{"compound": "YGa3S6", "space_group": "R-3, No. 148", "method": "r2SCAN", "computed E_gap [eV]": 1.69}
{"compound": "Th3PS2", "space_group": "Immm, No. 71", "method": "the RPA on the volume (on r²SCAN's orbitals)", "V_0 (RPA) [Å^3/atom]": 23.52}
{"compound": "Li2CrO3", "space_group": "C2/c, No. 15", "method": "r²SCAN+U", "shear elastic modulus [GPa]": 47, "Young's modulus (Y) [GPa]": 122}
{"compound": "Cd3Se2S", "space_group": "Cc, No. 9", "method": "r²SCAN+rVV10", "atomic volume [Å^3/atom]": 27.2}
{"compound": "Y5AlSe4", "space_group": "I4/m, No. 87", "method": "r2SCAN", "computed E_gap [eV]": 0.00}
{"compound": "ZrFe3Ge2", "space_group": "P6/mmm", "method": "r2SCAN", "computed E_gap [eV]": 0.00}
{"compound": "thorium sesquisulfide", "space_group": "Pnma, No. 62", "method": "r2SCAN", "remark": "the magnetic order is undecided", "magnetic moment per atom [μB per atom]": 0.06}
{"compound": "ScInTe2(0001) slab", "space_group": "R-3m, No. 166", "method": "r²SCAN+rVV10", "surface energy γ [J/m2]": 0.28}
{"compound": "BaSiN2", "space_group": "Cmce", "method": "AFQMC on cohesion (with the RPA's size correction)", "AFQMC atomization energy per atom [eV atom⁻¹]": 5.437, "relative correlation contribution to the cohesive energy [%]": 41}
{"compound": "Ba2Rh3Sn5(0 1 0) slab", "space_group": "Ibam, No. 72", "method": "r2SCAN", "surface energy γ [J/m2]": 0.63}
{"compound": "lithium aluminum selenide", "space_group": "Pna21, No. 33", "method": "diffusion Monte Carlo on cohesion (with LDA's fixed nodes, against r²SCAN+rVV10)", "DMC correction to the cohesive energy [eV atom⁻¹]": -0.04}
{"compound": "ordered Hf0.25Ti0.75C", "space_group": "R-3m, No. 166", "method": "r2SCAN", "bulk elastic modulus [GPa]": 255}